## GaAlO3 (R3c, rhombohedral)
GGA-PBE results
volume: 9.4 Å^3/atom

## Ga2Ge2Se2S3 (P3m1)
rev-vdW-DF2 results
volume: 20.5 Å^3/atom

## Mo2ReS3Se3, ultrathin sheet, -1.5% biaxial strain in its plane
r2SCAN+rVV10 results
remark: doubtful
work function Φ: 4.10 eV

## Be2YN2Cl (P-6m2, hexagonal)
SevenNet-l3i5+D3(BJ) (machine-learned potential) results
remark: without LO-TO splitting
top zone-centre optical mode: 732 cm-1

## ordered Ga0.75Al0.25N (P3m1, trigonal)
PET-MAD-S 1.6 (machine-learned potential) results
volume: 11.1 Å^3/atom

## ordered In0.25Ga0.75Sb (Pm, monoclinic), -1.5% uniaxial strain along [001]
GGA-PBE results
volume: 31.4 Å^3/atom

## Bi2SeTe2, ultrathin sheet, +2% uniaxial strain in its plane, at right angles to a shortest lattice vector, other dimensions held
r²SCAN results
average electron effective mass: 0.12 m_0

## CrMoN2 (P4/mmm, tetragonal)
GGA-PBEsol results
volume: 9.3 Å^3/atom

## TiGeN2O (Cc, monoclinic), +0.75% shear strain between [001] and [100]
GGA-PBE results
hole effective mass mh* harmonically averaged over directions: 1.984 m_0
strain-induced change in total energy: 0.065 meV per atom
τ: 0.184 GPa

## CaMn2S3 (P-3m1, trigonal)
PBE+D2 results
net magnetic moment μ: 1.62 μB/atom

## Bi2Se3, sheet, +1% biaxial strain in its plane
HSE results
calculated Eg (direct): 1.746 eV

## ordered W0.5Mo0.5S2 (P-6m2, hexagonal), +1% uniaxial strain along [11-20]
PET-OMAD-S+D3(BJ) (machine-learned potential) results
lowest optical-branch frequency at the BZ center (negative for an imaginary mode): 36.22 cm-1

## ordered Mg0.2Cd0.8Ag (P4/mmm, tetragonal), -3% biaxial strain in the (110) plane, other dimensions held
GGA-PBEsol results
calculated bandgap energy: 0.00 eV

## HfZrCN (P2/m), -1.5% uniaxial strain along [001]
rev-vdW-DF2 results
average DOS within approximately ±0.2 eV of the Fermi level: 0.250 states/eV per atom
strain-induced change in total energy: 3.905 meV per atom
uniaxial normal stress (compression negative): -6.600 GPa

## ordered CdS0.5Se0.5 (P3m1, trigonal), +1.5% biaxial strain in the (11-20) plane
HSE06@PBE results
calculated bandgap energy: 1.43 eV

## silicon carbide (SiC) (Amm2, orthorhombic), +3% biaxial strain in the (001) plane, other dimensions held
GGA-PBEsol results
mean NN distance: 1.820 angstrom
minimum distance from C to its nearest neighbors: 1.667 angstrom
maximum distance from C to its first-shell neighbors: 1.925 angstrom

## AuAg3In3Ga (Amm2, orthorhombic)
rSCAN results
calculated bandgap energy: 0.00 eV

## SnGe2Se3 (C2/m, monoclinic), +2.25% biaxial strain in the (010) plane
HSE results
calculated bandgap energy: 0.00 eV

## rhombohedral BaTiO3 (R3m)
GGA-PBEsol results
remark: doubtful
hole effective mass mh* harmonically averaged over directions: 1.191 m_0

## Na2Mg2CSe (Pmm2)
r²SCAN results
average DOS within approximately ±0.2 eV of the Fermi level: 0.044 states/eV per atom

## ordered Sn0.2Si0.8C (R3m, rhombohedral), at 6 GPa
GGA-PBE results
remark: without LO-TO splitting
top zone-centre optical mode: 939 cm-1

## ordered BiSbSe1.5Te1.5 (Pm, monoclinic), -1.5% biaxial strain in the (001) plane
PBE+D3(BJ) results
strain-induced change in total energy: 3.117 meV per atom
average in-plane normal stress (+ tensile, − compressive): -1.117 GPa

## ordered In0.5Al0.5Sb (P-4m2, tetragonal)
CHGNet 0.3.0 (machine-learned potential) results
remark: without LO-TO splitting
top zone-centre optical mode: 214 cm-1

## Sr2LaTaO6 (R-3)
SevenNet-l3i5 (machine-learned potential) results
remark: without LO-TO splitting
top zone-centre optical mode: 735 cm-1